{"formula": "amorphous In-Ga-Zn oxide (In:Ga:Zn = 10:1:1)", "case": "O atom (bonded to 4 In at 2.10 to 2.52 Å), defect-free, quenched sample 3", "xc": "LAK on r²SCAN geometries", "remark": "such values missed their lab check; a learned potential made the glass", "nuclear quadrupole coupling constant C_Q of ¹⁷O [MHz]": 2.57}
{"formula": "underdense amorphous InGaZnO4 of density 5.24 g/cm³", "case": "In atom (bonded to 5 O; to 6 O without the defect; 2.36 Å from the defect) at an O vacancy (charge 0; the missing O was bonded to 2 In and 1 Ga; nearest metals In at 2.4 Å, In at 2.5 Å, Ga at 3.1 Å, Ga at 3.4 Å and In at 3.5 Å)", "xc": "LAK on r²SCAN geometries", "remark": "such values missed their lab check, which had only other elements; a learned potential made the glass", "¹¹⁵In NQCC (C_Q) [MHz]": 119}
{"formula": "the gas-phase silylation Ni(CH2CHCH2)Cp + SiH4 → Ni(SiH3)Cp + CH3CHCH2", "xc": "transition-state theory with Eckart tunneling on PBE0-D3(BJ)//ωB97X-D3(BJ)", "remark": "not checked against measurements; part of the path wasn't followed, so the barrier may be higher; needs a change of spin, so may be far slower", "log₁₀ k∞ at 100 °C (singlet PES, k∞ in cm³ molec⁻¹ s⁻¹)": -23.0, "log₁₀ k∞ at 200 °C (singlet PES, k∞ in cm³ molec⁻¹ s⁻¹)": -20.8, "log₁₀ k∞ at 300 °C (singlet PES, k∞ in cm³ molec⁻¹ s⁻¹)": -19.4, "log₁₀ k∞ at 400 °C (singlet PES, k∞ in cm³ molec⁻¹ s⁻¹)": -18.3}
{"formula": "H/Si(111) (1 ML, one H on each top Si)", "case": "surface Si atom (bonded to 3 Si, and to O of the adsorbate; 0.6 Å below the adsorbate-free surface's top heavy atom) beside reacted N2O (split into N2 (with no bond to the surface) and O (on Si)), θ = 0.87 nm⁻²", "xc": "r²SCAN+rVV10", "remark": "other products may be lower", "minimum bond distance r_min(Si–Si) [angstrom]": 2.31, "maximum Si–Si bond length [angstrom]": 2.40, "distance from surface Si to the bonded O atom of the adsorbate [angstrom]": 1.65}
{"formula": "beta-Si3N4", "sg": "P63/m", "case": "Mg on Si's site next to a vacancy of N, in its lowest form at each charge", "xc": "HSE06", "remark": "not checked against measurements", "relaxation volume in charge state -1 with the Fermi level at the valence band maximum [Å3]": 3.2, "relaxation volume for q = -1, EF at the CBM [Å3]": 1.0, "dΔE_f/dε for (001) in-plane biaxial strain (positive in tension), q = -1, εF = 0 at the VBM [meV/%]": 1, "strain sensitivity of the defect formation energy under [100] uniaxial tensile stress, signed minimum over orientations (q = -1, Fermi level at VBM) [meV/%]": -60, "formation energy change per unit tensile strain under [100] uniaxial stress, highest value over orientations, q = -1, EF at the valence band maximum [meV/%]": 37}
{"formula": "interstitial H near the interface of HfO2/SiO2 on Si0.75Ge0.25(001) strained to Si", "case": "0.7 Å into the amorphous SiO2 from interface 4, the lower (001) face of Si0.75Ge0.25 against SiO2, bonded to 1 O at charge +1, bonded to 1 Si at charge -1", "xc": "TASK", "remark": "one site in one model; one charge is only metastable; the defect moves or rebonds away from this site; not converged with the cell's size; its depth differs with its charge; the same calculation in HSE06 missed its lab check", "thermodynamic charge-state transition energy (0/-1) from the valence band top of Si0.75Ge0.25 [eV]": -1.09}
{"formula": "Cu (copper)", "sg": "Fm-3m, cubic", "case": "Ti substitutional (TiCu)", "xc": "r²SCAN", "relaxation volume in a 216-site supercell [Å3]": 5.3, "shortest defect–Cu distance [angstrom]": 2.57, "Bader net charge of the titanium atom forming the defect [e]": 1.39}
{"formula": "B-doped Σ9 (221)[1-10] symmetric tilt grain boundary in bcc Mo", "case": "interstitial, 3.36 solute atoms/nm²", "xc": "r²SCAN + Landauer transport", "remark": "this method missed its lab check on pure metals' clean boundaries; the solute changed the boundary's structure; may not be converged", "ΔRA relative to the clean boundary [fΩ m²]": 0.201, "specific resistance (resistance × area) [fΩ m²]": 1.09, "mean electron reflectivity [%]": 56.7, "specific Landauer conductance (per unit area) [×10¹⁵ S/m²]": 0.5183}
{"formula": "SiCl4 adsorbed on an α-cristobalite SiO2(101) slab carrying 4.9 Cl per nm²", "case": "intact molecule, surface coverage 0.61 nm^-2", "xc": "rev-vdW-DF2//r²SCAN+rVV10", "remark": "not checked against measurements", "electronic adsorption energy ΔE_ads, exothermic negative [eV]": -0.28}
{"formula": "clean (100) facet of MgO", "case": "etch step *OH + *OH → *O + H2O(g) (H2O forming from OH and a neighbouring OH; once the site has reacted with 2 HBr), 1.41 nm² surface cell", "xc": "HSE06-D3(BJ)//r²SCAN+rVV10", "remark": "not checked against measurements; the initial surface may have a lower form", "ΔE for the reaction giving separated products [eV]": 1.88, "reaction energy (to the adsorbed products, before desorption) [eV]": 0.71}
{"formula": "gas-phase reaction Hf(NHEt)(NMe2)3 → HfH(NMe2)3 + HN=CHMe", "xc": "r²SCAN-D4//PBE0-D3(BJ)", "remark": "not checked against measurements", "reaction enthalpy change, ΔH_rxn (298 K) [kJ/mol]": 183.4}
{"formula": "organosilicate glass (SiCOH) with one methyl group to three Si (modelled as Si30C10O55H30)", "case": "one Cl2 molecule, at one cell's lowest site, centred 2.81 Å from the nearest atom of the undisturbed glass, closest contact Cl to H 2.78 Å", "xc": "PBE0-D3(BJ) on r²SCAN+rVV10 geometries", "remark": "not checked against measurements; the glass is a bond-switching model", "solution energy (relative to the free gas, negative if bound) [eV]": -0.57}
{"formula": "the reaction SiH3SiH2SiH2* → SiH3SiH2* + SiH2* on Si-terminated C49-TiSi2(021) (axes a < c < b)", "xc": "RPBE//rev-vdW-DF2", "transition-state energy relative to the adsorbed reactant [eV]": 0.55}
{"formula": "polar Pca2_1 Hf0.5Zr0.5O2(111) slab between the (0001) faces of two ruthenium electrodes shorted together", "case": "thickness: 6 cation planes, alloy: ordered, electrodes: hcp Ru strained to the film, model: abrupt single-domain, P reference: cubic fluorite, top interface: +1/2 N per outermost cation, P direction: top to bottom", "xc": "RPBE on r²SCAN+rVV10 geometries", "remark": "the same calculation in HSE06 missed its lab check", "EC − EF at the interface that the polarisation points away from [eV]": 1.89, "electron barrier height for polarization directed toward the interface [eV]": 1.82, "hole barrier Φh at the interface with negative bound polarization charge [eV]": 2.23, "hole barrier Φh at the interface with positive bound polarization charge [eV]": 2.31}
{"formula": "Ta substituting for one Si atom at a depth of 3.0 Å in Co/Si-terminated CoSi(100)", "xc": "RPBE on rescaled rev-vdW-DF2 geometries", "remark": "the same calculation in rev-vdW-DF2 missed its lab check on pure metals", "E_seg (vs. equivalent site 4.4 Å deep, negative when this site is preferred) [eV]": -0.08}
{"formula": "free pair of neutral bromine and krypton atoms", "case": "lowest-lying state found, central collision (b = 0), energy in the centre-of-mass frame", "xc": "scalar-relativistic ωB97M-V", "remark": "not checked against measurements", "r_min at 1 eV [angstrom]": 2.409, "r_min at 3 eV [angstrom]": 2.128, "r_min at 10 eV [angstrom]": 1.792, "r_min at 30 eV [angstrom]": 1.464, "r_min at 100 eV [angstrom]": 1.139, "r_min at 300 eV [angstrom]": 0.860}
{"formula": "free pair of neutral zinc and strontium atoms", "case": "most stable electronic state found, E = 0 for the dissociated atoms", "xc": "scalar-relativistic Hartree-Fock", "remark": "not checked against measurements", "interatomic potential at 0.6 Å [eV]": 1036.3, "interatomic potential at 0.7 Å [eV]": 570.2, "interatomic potential at 0.8 Å [eV]": 329.1, "interatomic potential at 0.9 Å [eV]": 201.7, "interatomic potential at 1 Å [eV]": 129.8, "interatomic potential at 1.1 Å [eV]": 86.40}
{"formula": "the gas-phase dissociation NbOCl⁻ → NbO⁻ + Cl", "xc": "ωB97M-V//ωB97X-D3(BJ)", "remark": "not checked against measurements", "0 K dissociation energy [eV]": 5.04}
{"formula": "HfZrO4 (HZO)", "sg": "Pc, monoclinic", "case": "La substituting for Zr (LaZr), polar orthorhombic phase, Hf and Zr in alternate (001) planes, charge +2, spin 3/2, about C1 symmetry, nucleus: Zr with 7 O at 2.01 to 2.26 Å, 2.2 Å from the atom with the most spin", "xc": "DD-PBE0 on HSE06 geometries", "remark": "a lower, rearranged state exists; the ground state is unsure; the defect's images may have set the spin's place", "quadrupole interaction constant eQV_zz/h for zirconium-91 [MHz]": 31.6, "N↑ − N↓ in the atom's Voronoi cell [electrons]": -0.025}
{"formula": "amorphous In-Ga-Zn oxide (In:Ga:Zn = 3:2:1)", "case": "In atom (bonded to 6 O; 3.77 Å from the defect) at an O vacancy (charge 0; the missing O was bonded to 2 In and 1 Ga; nearest metals In at 1.8 Å, In at 2.3 Å, Ga at 2.6 Å, Ga at 3.0 Å and Ga at 3.3 Å)", "xc": "HSE06 on r²SCAN geometries", "remark": "such values missed their lab check, which had only other elements; a learned potential made the glass; it may ionize in a larger cell", "¹¹⁵In NQCC (C_Q) [MHz]": -229}
{"formula": "dissociation of SiOBr into SiBr and O in the gas phase", "xc": "PBE0-D3(BJ)//ωB97X-D3(BJ)", "remark": "not checked against measurements", "bond strength (BDE, 0 K) [eV]": 5.49}
{"formula": "complex of one oxygen vacancy and 2 fluorine atoms near the a-HfO2/a-In3GaZn2O8 interface", "case": "0.1 Å into the a-HfO2 from interface 1", "xc": "HISS", "remark": "one site in one model; a lower structure may be missing; not checked against measurements", "E_reaction (passivation, F2 reservoir) at EF = E_midgap of amorphous In3GaZn2O8, negative for exothermic [eV]": -5.29, "ΔE for passivation by 2 HF with H2 released, negative if exothermic, EF at mid-gap of a-In3GaZn2O8 [eV]": 0.79}
{"formula": "Ru(EtCp)(dmpd) adsorbed on Ru(10-11)", "case": "dmpd: 2,4-dimethylpentadienyl", "xc": "optB88-vdW//rev-vdW-DF2", "remark": "the same calculation in rev-vdW-DF2 missed its lab check", "adsorbate binding energy (negative = attractive) [eV]": -1.74, "formation energy referenced to solid Ru and gas-phase CH4 and H2 [eV]": 12.34}
{"formula": "gas-phase ion-pair formation e⁻ + Zr(SiH3)(OMe)3 → Zr(SiH3)(OMe)2⁺ + OCH3⁻ + e⁻", "xc": "B2GP-PLYP-D3(BJ)//ωB97X-D3(BJ)", "remark": "not checked against measurements", "thermochemical threshold at 0 K [eV]": 9.77}